Q: What does DFT-PBEsol give for cubic Ca₃Pb in Pm-3m?
A: The lattice constant a is 4.992 Å, the density is 4.369 g/cm³, the mean distance to the nearest neighbour is 3.530 Å and the mean distance from Ca to its 12 nearest neighbours is 3.530 Å.

Q: What does DFT-PBE give for hexagonal ordered Sn₀.₅Ge₀.₅C in P6₃mc?
A: The hole mass (harmonic mean over directions) is 0.303 m_e.

Task: estimate the DFT-HSE06 result for monoclinic ordered Sn₀.₅Ge₀.₅S in Cm.
Answer: theoretical band gap 0.45 eV

Task: estimate the DFT-r2SCAN result for a 2D sheet of WSTe (double layer, interlayer rotation 180°, S at the Te top site) (remark: doubtful).
Answer: ionization energy 3.11 eV

Task: estimate the DFT-PBE result for orthorhombic Cu₂CoSn in Cmcm.
Answer: density 9.165 g/cm³, mean distance to the nearest neighbour 2.568 Å, lattice constant a 5.328 Å, lattice constant b 9.586 Å, lattice constant c 4.324 Å and mean distance from Co to its 12 nearest neighbours 2.686 Å

Task: estimate the DFT-PBE result for ZnCdTe2 in P3m1 (1 + 1 superlattice).
Answer: electron effective mass 0.06 electron masses

Task: estimate the DFT-PBE result for zinc oxide (ZnO).
Answer: electron effective mass 0.13 electron masses
When it is measured, the electron mass is 0.28 m_e (wurtzite, isotropic).

Q: What does rev-vdW-DF2 give for a 2D sheet of platinum disulfide (PtS₂) (two monolayers stacked with a 180° twist, sulfur above sulfur)?
A: The binding energy of the two layers is 0.197 J/m².

Task: estimate the DFT-r2SCAN result for a 2D sheet of tin disulfide (SnS₂) (parallel bilayer, S-on-Sn stacking).
Answer: ionization energy 7.05 eV

Q: What does DFT-r2SCAN give for rock-salt silver chloride (remark: doubtful: it includes the strain energy of another functional's geometry)?
A: The formation energy is -0.63 eV per atom.
As measured, AgCl (Fm-3m) has a formation enthalpy of -127.1 kJ/mol, or -0.6587 eV/atom (chlorargyrite, 298.15 K).

Task: estimate the PBE+D3 result for monoclinic MgZnCd₂Se₄ in Pm (1/1 SL) (remark: doubtful: it includes the strain energy of another functional's geometry).
Answer: formation energy -0.78 eV per atom

Task: estimate the DFT-PBEsol result for InZnSiN3 in Cc.
Answer: hole mass (harmonic mean over directions) 0.806 m_e

Task: estimate the DFT (LDA) result for a 2D sheet of SnBiSbS₄ (remark: doubtful).
Answer: electron affinity 5.45 eV

Task: estimate the SevenNet-0 (machine-learned potential) result for NiAgCu2 in I4/mmm.
Answer: shear modulus (Hill average) 26.29 GPa, Young's modulus (Hill average) 73.86 GPa, elastic constant C11 152.0 GPa, elastic constant C12 126.1 GPa, elastic constant C13 118.1 GPa and elastic constant C33 141.1 GPa

Task: estimate the DFT-PBE result for AlW2 in Fmmm.
Answer: volume 15.8 Å³ per atom

Task: estimate the r2SCAN+rVV10 result for orthorhombic PtNiGe₂ in Pmn2₁.
Answer: theoretical band gap 0.00 eV